crystal  space group  system  theory  remark  result
Co3Al3Si  R-3m, no. 166  Ga_Si center, 1 in every 4 substituted  PBEsol+SOC  -  density of states within about 0.4 eV of the Fermi energy 0.554 states/eV per atom; largest atomic spin magnetic moment 0.323 Bohr magnetons; maximum absolute local orbital moment 0.009 Bohr magnetons
TaMoFe4(10-10) surface  P-3m1, no. 164  4.0 Å thick  DFT-PBEsol  -  average nearest-neighbor distance 2.395 Å; z_max − z_min of the slab's atomic positions 2.757 Å; shortest interatomic distance 2.317 Å
cubic double perovskite strontium aluminum niobate  -  Cd_Nb center, 1 in every 4 substituted  r2SCANh  doubtful: the moment doesn't fit the electron count, so bands are partly filled on this k-mesh  calculated largest gap near EF 3.118 eV; calculated highest occupied to lowest unoccupied eigenvalue gap 0.000 eV; total spin moment per cell 2.248 Bohr magnetons; largest atomic spin magnetic moment 0.235 Bohr magnetons
ordered Zn0.75Cd0.25S  Pm, no. 6  -  Stillinger-Weber (force field)  -  mixing energy relative to CdS and ZnS in the R3m structure 14.29 meV/atom
CaB2NbO6  R-3, no. 148  neutral V_Nb center, 40-atom host supercell  optB86b-vdW  -  density of states within about 0.4 eV of the Fermi energy 0.286 states/eV per atom
YBiSe  P4/nmm  (100) surface, 8.4 Å film  TASK  -  ionisation energy 4.5 eV
chalcopyrite CuBSe2(1 1 0) surface  -  3.7 Å thick  HISS  -  calculated band gap Eg 3.4 eV
AuAgBiSe3(0 1 0) surface  P2_1/m, no. 11  8.2 Å thick  vdW-DF  doubtful: it includes the strain energy of another functional's geometry  E_surf 0.2 J/m²